Calculated properties

Compound	Space group	System	Method	Remark	Result
Zr2Be17	R-3m, #166	V_Zr^0 defect, 38-atom supercell, Be-rich conditions	PBEsol	-	formation energy 2.71 eV
WNb2TaSe8	Pmm2, #25	-	GFN1-xTB (tight binding)	doubtful: it relaxed to a cell whose proportions differ from the given one's by over 8%	density of states within about 0.4 eV of the Fermi level 0.704 states/eV per atom
RhAgRb2Cl6 (110) surface	Fm-3m, #225	14.0 Å thin film	HSE06	-	computed band gap 1.80 eV
CdSbO2Cl	P21/m, #11	-	r2SCAN	-	shortest distance between two atoms 1.989 Å
CaIn2Ir4Sn4	-	(001) film, about 14 Å thick (on the ordered crystal's own axes)	r2SCAN	-	density of states within about 0.2 eV of the Fermi level 0.426 states/eV per atom
Ti3Hf2C2N3	R-3m	W substituting for Hf, 1 in 8	PBEsol	-	substitution energy 2.40 eV
GaCoRuTa	F-43m, #216	-	MS-PBEl	-	density of states within about 0.4 eV of the Fermi level 0.364 states/eV per atom; spin polarisation near the Fermi level 96.02 %; largest spin moment on one atom 1.105 μB
Ti3NbFe2	P4/mmm	(110) surface, 10.4 Å film	HSE06	doubtful: it includes the strain energy of another functional's geometry	surface energy 2.67 J/m²